compound, symmetry, method, result
Ba2YbNbO6, Fm-3m, DFT-r2SCAN, number of electrons in occupied 4d states per Nb atom 2.6; occupied Nb 4d band centre relative to the VBM -3.85 eV; number of electrons in occupied 2p states per O atom 5.1; occupied O 2p band centre relative to the VBM -2.32 eV
LaRh₄Cu, "P6̄m2, #187", DFT-r2SCAN, number of electrons in occupied 3d states per Cu atom 9.7; normalized first moment of the occupied Cu 3d projected density of states about E_F -2.81 eV
Ca₂Mg₃In, "R3̄m, #166", DFT-r2SCAN, number of electrons in occupied 5s states per In atom 1.7; normalized first moment of the occupied In 5s projected density of states about E_F -5.50 eV; number of electrons in occupied 5p states per In atom 3.7; normalized first moment of the occupied In 5p projected density of states about E_F -2.03 eV
LaFe₅Al₇, "Imm2, #44", DFT-r2SCAN, number of electrons in occupied 5d states per La atom 2.7; normalized first moment of the occupied La 5d projected density of states about E_F -2.51 eV; number of electrons in occupied 4f states per La atom 0.2; normalized first moment of the occupied La 4f projected density of states about E_F -1.75 eV; number of electrons in occupied 3d states per Fe atom 6.8; normalized first moment of the occupied Fe 3d projected density of states about E_F -2.48 eV
K₄HF₃, "Pm3̄m, #221", DFT-r2SCAN, number of electrons in occupied 3p states per K atom 6.0; occupied K 3p band centre relative to the VBM -12.72 eV; number of electrons in occupied 1s states per H atom 1.6; occupied H 1s band centre relative to the VBM -0.58 eV; number of electrons in occupied 2p states per F atom 5.8; occupied F 2p band centre relative to the VBM -3.22 eV
BaSrAuGa, "Amm2, #38", DFT-r2SCAN, number of electrons in occupied 5p states per Ba atom 6.0; normalized first moment of the occupied Ba 5p projected density of states about E_F -14.13 eV; number of electrons in occupied 5d states per Au atom 9.7; normalized first moment of the occupied Au 5d projected density of states about E_F -4.73 eV; number of electrons in occupied 4s states per Ga atom 1.6; normalized first moment of the occupied Ga 4s projected density of states about E_F -5.90 eV
Sr₂Mg₃H₁₀, "C2/m, #12", DFT-r2SCAN, number of electrons in occupied 1s states per H atom 1.7; occupied H 1s band centre relative to the VBM -2.33 eV
C₁₈H₃₀CoN₈O₁₀, "P1̄, #2", r2SCAN+rVV10, number of electrons in occupied 2p states per N atom 3.5; occupied N 2p band centre relative to the VBM -5.77 eV; number of electrons in occupied 1s states per H atom 0.5; occupied H 1s band centre relative to the VBM -7.17 eV
Mg₄MnRh₅, "P4/mmm, #123", DFT-r2SCAN, number of electrons in occupied 3d states per Mn atom 5.5; normalized first moment of the occupied Mn 3d projected density of states about E_F -2.71 eV; number of electrons in occupied 4d states per Rh atom 8.8; normalized first moment of the occupied Rh 4d projected density of states about E_F -1.93 eV
Sr₂Pt₄Ge₃Bi, "P4̄m2, #115", DFT-r2SCAN, number of electrons in occupied 5d states per Pt atom 9.1; normalized first moment of the occupied Pt 5d projected density of states about E_F -3.55 eV; number of electrons in occupied 4s states per Ge atom 1.6; normalized first moment of the occupied Ge 4s projected density of states about E_F -8.94 eV; number of electrons in occupied 4p states per Ge atom 3.0; normalized first moment of the occupied Ge 4p projected density of states about E_F -3.71 eV
BaLa2TiN4, Cmcm, DFT-r2SCAN, number of electrons in occupied 5p states per Ba atom 5.9; occupied Ba 5p band centre relative to the VBM -12.56 eV; number of electrons in occupied 5d states per La atom 1.6; occupied La 5d band centre relative to the VBM -1.74 eV; number of electrons in occupied 4f states per La atom 0.2; occupied La 4f band centre relative to the VBM -1.11 eV
C₁₄H₁₀MnN₆Ni, "C2/m, #12", r2SCAN+rVV10, number of electrons in occupied 2p states per N atom 3.5; occupied N 2p band centre relative to the VBM -4.80 eV; number of electrons in occupied 1s states per H atom 0.6; occupied H 1s band centre relative to the VBM -6.82 eV
NbTeSe, R3m, r2SCAN+rVV10, number of electrons in occupied 4p states per Se atom 4.3; normalized first moment of the occupied Se 4p projected density of states about E_F -3.30 eV
Y₅NiSb₂, "Pnma, #62", r2SCAN+rVV10, number of electrons in occupied 4d states per Y atom 2.1; normalized first moment of the occupied Y 4d projected density of states about E_F -1.90 eV; number of electrons in occupied 3d states per Ni atom 8.8; normalized first moment of the occupied Ni 3d projected density of states about E_F -2.16 eV; number of electrons in occupied 5s states per Sb atom 1.5; normalized first moment of the occupied Sb 5s projected density of states about E_F -9.92 eV
CaRhIr₂B₂, "Cmmm, #65", DFT-r2SCAN, number of electrons in occupied 4d states per Rh atom 8.3; normalized first moment of the occupied Rh 4d projected density of states about E_F -3.26 eV; number of electrons in occupied 5d states per Ir atom 8.0; normalized first moment of the occupied Ir 5d projected density of states about E_F -3.63 eV; number of electrons in occupied 2p states per B atom 2.6; normalized first moment of the occupied B 2p projected density of states about E_F -4.94 eV
RbAlMo2O8, P-3m1, DFT-r2SCAN, number of electrons in occupied 2p states per O atom 4.8; occupied O 2p band centre relative to the VBM -2.05 eV